Computed values

formula & space group & theory & remark & result \\
\hline
antiperovskite Mg3AsN & - & hybrid DFT (HSE06) & - & calculated band gap 2.31 eV \\
Ca2Pd3Ge2 & Pmma & DFT (r2SCAN) & - & formation energy -0.74 eV per atom \\
K2NiTiS4 & C2/c & r²SCAN+rVV10 & - & nearest neighbours (Ni–S) 2.24 Å; nearest neighbours (Ti–S) 2.25 Å; nearest neighbours (K–S) 3.36 Å \\
La2Fe2Ge2N & C2/m & DFT (r2SCAN) & - & largest spin moment within a sphere 2.45 μB \\
Ta2Fe3Ir & P63/mmc & DFT (r2SCAN) & - & largest spin moment within a sphere 2.63 μB; best other order less best altermagnet -181 meV per magnetic atom \\
1:2 ordered perovskite barium magnesium niobate & - & hybrid DFT (HSE06) & - & calculated least direct gap 4.49 eV; calculated band gap with spin-orbit coupling 4.25 eV \\
CuAgAu6 & P4/mmm & DFT (r2SCAN) & - & colour CIELAB (L*) 83; colour CIELAB (a*) 11; colour CIELAB (b*) 17; colour CIELAB (C*) 20 \\
Sr2Fe(CN)2 & Ibam & DFT (r2SCAN) & - & formation energy -0.61 eV per atom \\
K3Pr(PO4)2 & P2_1/m & DFT (r2SCAN) & 4f levels left out & energy above hull 0.0 meV/atom; density 3.68 g/cm³ \\
Ag4MgO6 & R-3m & DFT (r2SCAN) & - & quadrupole coupling size (O) 7.51 MHz; highest NQR line (O) 2.13 MHz \\
La2Ni3PtGe4 & P-4m2 & DFT (r2SCAN) & - & bulk modulus 125 GPa \\
Mn3OCl5 & P-1 & r²SCAN+U+rVV10 & - & volume 20.7 Å³ per atom \\